Compound & System & Method & Remark & Zn 1s binding energy shift without final-state effects, relative to the Zn average in the defect-free film [eV] & Initial-state Zn 1s core-level binding energy shift relative to the same atom in the defect-free structure [eV] \\
\hline
gallium zinc oxide (amorphous, 5 Ga per 1 Zn) & Zn atom (bonded to 4 O; 3.25 Å from the defect) at interstitial H (charge -1; as H on metal; nearest metals Ga at 1.6 Å, Ga at 2.1 Å, Ga at 3.0 Å, Ga at 3.1 Å and Zn at 3.3 Å) & DFT (r2SCAN) & not checked against measurements; a learned potential made the glass; usually not the lowest form at this charge; includes a lasting rearrangement of the glass; without the cell's charged background, about 0.2 eV higher per unit of positive charge; with the core hole its sign may differ & 0.35 & 0.07 \\
amorphous In-Ga-Zn oxide (In:Ga:Zn = 2:1:2) & Zn atom (with a share of the trapped electrons; neighbours O at 1.96, 1.99 and 2.08 Å; nearest metal Zn at 2.46 Å; 2.44 Å from the defect) at interstitial H (charge -1; as a hydroxyl; nearest metals Ga at 2.4 Å, Zn at 2.4 Å, Zn at 2.6 Å, Zn at 2.7 Å and Zn at 2.9 Å) & DFT (r2SCAN) & not checked against measurements; a learned potential made the glass; metals trap two of the electrons, and in HSE06 such forms are almost never as stable as charge +1; includes a lasting rearrangement of the glass; without the cell's charged background, about 0.2 eV higher per unit of positive charge; with the core hole its sign may differ & 0.90 & 0.39 \\
gallium zinc oxide (amorphous, 2 Ga per 1 Zn) & Zn atom (bonded to 4 O; 3.00 Å from the defect) at an O vacancy (charge +2; the missing O was bonded to 3 Ga; nearest metals Ga at 2.4 Å, Ga at 2.5 Å, Ga at 2.6 Å, Ga at 2.8 Å and Zn at 3.0 Å) & DFT (r2SCAN) & not checked against measurements; a learned potential made the glass; includes a lasting rearrangement of the glass; without the cell's charged background, about 0.2 eV higher per unit of positive charge; with the core hole its sign may differ & -0.26 & -0.06 \\
amorphous In-Zn oxide (In:Zn = 1:3) & Zn atom (bonded to 4 O; 3.58 Å from the defect) at an O vacancy holding two H (charge 0; as two H on metals; the missing O was bonded to 1 In and 3 Zn; nearest metals Zn at 2.1 Å, Zn at 2.1 Å, Zn at 2.3 Å, In at 2.3 Å and Zn at 3.2 Å) & DFT (r2SCAN) & not checked against measurements; a learned potential made the glass; with the core hole its sign may differ & -0.14 & 0.10 \\
gallium zinc oxide (amorphous, 1 Ga per 2 Zn) & Zn atom (bonded to 4 O; 3.85 Å from the defect) at an O vacancy holding one H (charge -1; as H on metal; the missing O was bonded to 4 Zn; nearest metals Zn at 1.6 Å, Zn at 1.8 Å, Zn at 1.9 Å, Zn at 2.1 Å and Zn at 2.9 Å) & DFT (r2SCAN) & not checked against measurements; a learned potential made the glass; it may ionize in a larger cell; metals trap two of the electrons, and in HSE06 such forms are almost never as stable as charge +1; without the cell's charged background, about 0.2 eV higher per unit of positive charge; with the core hole its sign may differ & -0.04 & 0.16 \\
amorphous-phase InGaZnO$_{4}$ & Zn atom (bonded to 4 O; 2.78 Å from the defect) at an O vacancy (charge 0; the missing O was bonded to 2 In and 2 Zn; nearest metals In at 1.4 Å, Zn at 1.8 Å, In at 2.4 Å, Zn at 2.8 Å and In at 3.8 Å) & DFT (r2SCAN) & not checked against measurements; a learned potential made the glass; with the core hole its sign may differ & 0.45 & 0.73 \\
a-In–Ga–Zn–O with cation ratio In:Ga:Zn = 1:1:4 & Zn atom (bonded to 4 O; 3.59 Å from the defect) at an O vacancy holding two H (charge 0; as two H on metals; the missing O was bonded to 4 Zn; nearest metals Zn at 1.9 Å, Zn at 2.0 Å, Zn at 2.1 Å, Zn at 2.1 Å and Zn at 3.7 Å) & DFT (r2SCAN) & not checked against measurements; a learned potential made the glass; includes a lasting rearrangement of the glass; with the core hole its sign may differ & 0.20 & -0.32 \\
a-In–Ga–Zn–O with cation ratio In:Ga:Zn = 1:3:2 & Zn atom (bonded to 5 O; to 4 O without the defect; 2.70 Å from the defect) at interstitial H (charge +1; as a hydroxyl; nearest metals Ga at 2.3 Å, Zn at 2.4 Å, Zn at 2.7 Å, Zn at 2.7 Å and Ga at 3.2 Å) & DFT (r2SCAN) & not checked against measurements; a learned potential made the glass; without the cell's charged background, about 0.2 eV higher per unit of positive charge; with the core hole its sign may differ & 0.07 & 0.46 \\
amorphous In-Ga-Zn oxide (In:Ga:Zn = 5:1:6) & Zn atom (bonded to 4 O; 3.70 Å from the defect) at an O vacancy holding one H (charge +1; as H on metal; the missing O was bonded to 4 In; nearest metals In at 1.9 Å, In at 2.3 Å, In at 2.3 Å, In at 2.4 Å and In at 3.8 Å) & DFT (r2SCAN) & not checked against measurements; a learned potential made the glass; without the cell's charged background, about 0.2 eV higher per unit of positive charge; with the core hole its sign may differ & 0.20 & 0.06 \\
a-In–Ga–Zn–O with cation ratio In:Ga:Zn = 5:1:3 & Zn atom (bonded to 3 O; to 4 O without the defect; 1.70 Å from the defect) at an O vacancy (charge 0; the missing O was bonded to 1 Ga and 2 Zn; nearest metals Ga at 1.6 Å, Zn at 1.7 Å, Zn at 1.8 Å, In at 3.0 Å and Ga at 3.4 Å) & DFT (r2SCAN) & not checked against measurements; a learned potential made the glass; with the core hole its sign may differ & 0.82 & 0.96 \\
amorphous In-Ga-Zn oxide (In:Ga:Zn = 1:4:1) & Zn atom (bonded to 4 O; 2.53 Å from the defect) at interstitial H (charge -1; as a hydroxyl; nearest metals Ga at 2.4 Å, Zn at 2.5 Å, Zn at 2.5 Å, Ga at 2.8 Å and In at 3.0 Å) & DFT (r2SCAN) & not checked against measurements; a learned potential made the glass; it may ionize in a larger cell; metals trap two of the electrons, and in HSE06 such forms are almost never as stable as charge +1; without the cell's charged background, about 0.2 eV higher per unit of positive charge; with the core hole its sign may differ & 0.34 & -0.04 \\
indium zinc oxide (amorphous, 1 In per 5 Zn) & Zn atom (bonded to 4 O; 3.25 Å from the defect) at interstitial H (charge -1; as H on metal; nearest metals Zn at 1.6 Å, Zn at 1.7 Å, Zn at 2.4 Å, Zn at 2.6 Å and Zn at 3.1 Å) & DFT (r2SCAN) & not checked against measurements; a learned potential made the glass; usually not the lowest form at this charge; without the cell's charged background, about 0.2 eV higher per unit of positive charge; with the core hole its sign may differ & 0.22 & 0.05 \\